formula & system & method & remark & energy of the transition state less that on the clean surface, both relative to the gas [eV] \\
\hline
elementary step Si3H8* → SiH3SiHSiH3* + H* on the Si termination of NbSi2(10-12) at 5.2 nm⁻² I precoverage & cell cross-section 1.53 nm^2 & RPBE//rev-vdW-DF2 & the layer rearranges into a higher form than its reference, and a lower one may exist; it binds differently on the clean surface & 1.27 \\
CO2* decomposition into CO* and O* on rhodium (211) precovered with 9.4 CO nm⁻² & cell cross-section 1.07 nm^2 & optB88-vdW//rev-vdW-DF2 & the same calculation in rev-vdW-DF2 missed its lab check on clean surfaces' barriers; it binds differently on the clean surface & 1.19 \\